DFT results

* Ca2Ag3Al2 [C2/m]: r2SCAN hyperbolic bandwidth 0.00 eV, average interband contribution to Im(ε) in the 800–2500 nm range 41